DFT results

Q: What does DFT (PBEsol) give for a nanosheet of VSn2PtS8 (-1.6% biaxial strain in its plane)?
A: The E_vac − EF is 6.10 eV.

Task: estimate the DFT-LDA result for a sheet of MoTe2.
Answer: E_vac − EF 4.82 eV

Q: What does DFT (PBE) give for a nanosheet of WReSe3Te (remark: doubtful)?
A: The E_vac − EF is 4.34 eV.

Task: estimate the DFT (PBE) result for a nanosheet of HfTaSe2Te2 (remark: doubtful).
Answer: E_vac − EF 4.69 eV

Task: estimate the DFT (PBE) result for a nanosheet of AuSb (remark: doubtful).
Answer: E_vac − EF 4.08 eV

Task: estimate the HSE03 result for a nanosheet of Zr2Pt2S4Te3Se (remark: doubtful: this k-mesh is coarse for a metal).
Answer: E_vac − EF 4.46 eV

Task: estimate the DFT (r2SCAN) result for a nanosheet of NbSSe (+0.75% biaxial strain in its plane) (remark: doubtful).
Answer: E_vac − EF 5.81 eV

Q: What does rSCAN give for a nanosheet of C (-3% biaxial strain in its plane) (remark: doubtful)?
A: The E_vac − EF is 4.04 eV.

Q: What does PBE+rVV10L give for a nanosheet of SnGeS2TeSe (+3% uniaxial strain in its plane, at right angles to a shortest lattice vector)?
A: The E_vac − EF is 5.31 eV.

Q: What does DFT (PBE) give for a sheet of MoReTe4?
A: The E_vac − EF is 4.35 eV.

Task: estimate the DFT (PBE) result for a sheet of SnSSe (on the lattice of WSSe) (remark: doubtful).
Answer: E_vac − EF 5.44 eV

Q: What does DFT (PBEsol) give for a nanosheet of PtSe (on the lattice of PtTe)?
A: The E_vac − EF is 5.17 eV.

Task: estimate the PW91 result for a sheet of CuO (remark: doubtful: a missing or small moment may come from starting with too little spin, or none).
Answer: E_vac − EF 4.34 eV

Q: What does DFT (r2SCAN) give for a nanosheet of FeTe (on the lattice of FeSe) (remark: doubtful)?
A: The E_vac − EF is 4.96 eV.

Q: What does PW91 give for a nanosheet of HfSeTe (on the lattice of WSeTe) (remark: doubtful)?
A: The E_vac − EF is 4.47 eV.

Q: What does DFT (PBE) give for a nanosheet of HfSn2STe4Se (remark: doubtful)?
A: The E_vac − EF is 5.38 eV.

Q: What does DFT-LDA give for a nanosheet of GeInSbTe4 (remark: doubtful)?
A: The E_vac − EF is 5.23 eV.

Task: estimate the DFT (PBEsol) result for a sheet of HfSe2 (on the lattice of NbSe2).
Answer: E_vac − EF 5.14 eV

Q: What does DFT-LDA give for a nanosheet of FeBr2 (+2% biaxial strain in its plane)?
A: The E_vac − EF is 5.30 eV.

Q: What does DFT (PBE) give for a nanosheet of Re3S4Se2 (on the lattice of W3S4Se2) (remark: doubtful)?
A: The E_vac − EF is 4.13 eV.

Q: What does rSCAN give for a nanosheet of CoC2N2S2 (+3% biaxial strain in its plane)?
A: The E_vac − EF is 4.97 eV.

Q: What does PW91 give for a nanosheet of La2TeI2?
A: The E_vac − EF is 3.86 eV.

Q: What does r2SCAN+rVV10 give for a nanosheet of CuTe?
A: The E_vac − EF is 4.51 eV.

Task: estimate the DFT-LDA result for a nanosheet of ScGeInTe4 (remark: doubtful).
Answer: E_vac − EF 5.33 eV

Q: What does DFT (PBEsol) give for a nanosheet of HfTiSe2Te2 (+2.4% uniaxial strain in its plane, at right angles to a shortest lattice vector, other dimensions held)?
A: The E_vac − EF is 5.07 eV.

Q: What does vdW-DF-C09 give for a nanosheet of ZrSnSSe3 (+3.6% uniaxial strain along a shortest lattice vector, other dimensions held) (remark: doubtful)?
A: The E_vac − EF is 6.11 eV.

Task: estimate the DFT (PBE) result for a nanosheet of TaMoTe4.
Answer: E_vac − EF 4.97 eV

Task: estimate the DFT (PBEsol) result for a nanosheet of ReMoO6 (remark: doubtful).
Answer: E_vac − EF 5.99 eV

Task: estimate the revPBE result for a nanosheet of PbGeS2Se2.
Answer: E_vac − EF 5.77 eV

Task: estimate the rev-vdW-DF2 result for a nanosheet of TaMo3SeTe7 (remark: doubtful).
Answer: E_vac − EF 4.56 eV

Q: What does DFT-LDA give for a nanosheet of VSn2S6 (+1% biaxial strain in its plane)?
A: The E_vac − EF is 6.15 eV.

Q: What does DFT (PBEsol) give for a nanosheet of PbSnGeTe4 (+1.6% biaxial strain in its plane) (remark: doubtful)?
A: The E_vac − EF is 5.21 eV.